Simulation summary

* the reaction OH* → H* + O* on Mo(110): harmonic transition-state theory on optB88-vdW//rev-vdW-DF2 (remark: the same calculation in rev-vdW-DF2 missed its lab check on barriers) lg(k$_{fwd}$/s⁻¹) at 200 °C 7.4, lg(k$_{fwd}$/s⁻¹) at 300 °C 8.5, lg(k$_{fwd}$/s⁻¹) at 400 °C 9.2, log10 of the backward rate constant in site⁻¹ s⁻¹ at 300 °C and unit coverages -2.1
* BH$_{2}$OC(CH$_{3}$)(CHC(CH$_{3}$)(O))* → BHOC(CH$_{3}$)(CHC(CH$_{3}$)(O))* + H* on Ru(10-15): harmonic transition-state theory on optB88-vdW//rev-vdW-DF2 (remark: the same calculation in rev-vdW-DF2 missed its lab check on barriers) lg(k$_{fwd}$/s⁻¹) at 200 °C 12.8, lg(k$_{fwd}$/s⁻¹) at 300 °C 13.0, lg(k$_{fwd}$/s⁻¹) at 400 °C 13.0, log10 of the backward rate constant in site⁻¹ s⁻¹ at 300 °C and unit coverages 9.0, log10 γ at 300 °C, γ = reaction probability per gas-surface collision 0.0
* dissociation of adsorbed Ir(PF$_{3}$) into Ir* and PF$_{3}$* on Ir(111): harmonic transition-state theory on r²SCAN+rVV10//rev-vdW-DF2 (remark: the same calculation in rev-vdW-DF2 missed its lab check on barriers) lg(k$_{fwd}$/s⁻¹) at 200 °C 6.7, lg(k$_{fwd}$/s⁻¹) at 300 °C 7.7, lg(k$_{fwd}$/s⁻¹) at 400 °C 8.4, log10 of the backward rate constant in site⁻¹ s⁻¹ at 300 °C and unit coverages 6.9
* surface reaction BN(C(CH$_{3}$)(NCH$_{3}$))(CH$_{3}$)(ads) → Me-amd(ads) + B(ads) on Rh(111), Me-amd: N,N'-dimethylacetamidinate: harmonic transition-state theory on RPBE//rev-vdW-DF2 lg(k$_{fwd}$/s⁻¹) at 200 °C -5.4, lg(k$_{fwd}$/s⁻¹) at 300 °C -2.3, lg(k$_{fwd}$/s⁻¹) at 400 °C -0.1, log10 of the backward rate constant in site⁻¹ s⁻¹ at 300 °C and unit coverages 7.9